Computed values

With r2SCAN+rVV10, we obtain for Na3Ca3AlSb4 (P63mc) a quadrupole coupling size (Ca) of 0.760 MHz, a highest NQR line (Ca) of 0.150 MHz, a field gradient Vzz (Al) of 0.99 ×10²¹ V/m², a field gradient's asymmetry (Al) of 0.00, a quadrupole coupling size (Al) of 3.51 MHz and a highest NQR line (Al) of 1.05 MHz. Calculations on Y3Mg3CuGa2 (P-62m) with DFT (r2SCAN) yield a quadrupole coupling size (Ga) of 18.2 MHz and a highest NQR line (Ga) of 9.08 MHz. With r2SCAN+rVV10, we obtain for CsK2CdBr5 (I4/mcm) a quadrupole coupling size (K) of 2.05 MHz, a highest NQR line (K) of 1.02 MHz, a field gradient Vzz (Cd) of -4.44 ×10²¹ V/m² and a field gradient's asymmetry (Cd) of 0.00. With DFT (r2SCAN), we obtain for Hf2NiSb (P2_1/m) a quadrupole coupling size (Sb) of 16.7 MHz and a highest NQR line (Sb) of 5.01 MHz. Calculations on ZrNbPd (P4/nmm) with DFT (r2SCAN) yield a quadrupole coupling size (Nb) of 52.5 MHz, a highest NQR line (Nb) of 8.74 MHz, a field gradient Vzz (Pd) of -8.10 ×10²¹ V/m², a field gradient's asymmetry (Pd) of 0.00, a quadrupole coupling size (Pd) of 129 MHz and a highest NQR line (Pd) of 38.8 MHz. With DFT (r2SCAN), we obtain for SrPd3Zn2 (P6/mmm) a quadrupole coupling size (Pd) of 175 MHz, a highest NQR line (Pd) of 51.9 MHz, a field gradient Vzz (Zn) of -7.24 ×10²¹ V/m², a field gradient's asymmetry (Zn) of 0.00, a quadrupole coupling size (Zn) of 21.4 MHz and a highest NQR line (Zn) of 6.41 MHz. Calculations on ScTi2TaN4 (P2/m) with DFT (r2SCAN) yield a quadrupole coupling size (Ta) of 351 MHz and a highest NQR line (Ta) of 73.8 MHz. With r2SCAN+rVV10, we obtain for C12H8N4NiO2 (P21/c) a quadrupole coupling size (O) of 6.99 MHz and a highest NQR line (O) of 1.91 MHz. Calculations on ZrCo4Zn8 (I4/mmm) with DFT (r2SCAN) yield a quadrupole coupling size (Co) of 19.2 MHz and a highest NQR line (Co) of 4.04 MHz. Calculations on CsZnPdF5 (Imma) with DFT (r2SCAN) yield a quadrupole coupling size (Zn) of 5.46 MHz and a highest NQR line (Zn) of 1.60 MHz. Calculations on La6NiGe2 (P-62m) with DFT (r2SCAN) yield a quadrupole coupling size (Ge) of 6.77 MHz and a highest NQR line (Ge) of 1.13 MHz. With DFT (r2SCAN), we obtain for BaCaPtO3 (C2/m) a quadrupole coupling size (Ca) of 2.44 MHz and a highest NQR line (Ca) of 0.522 MHz.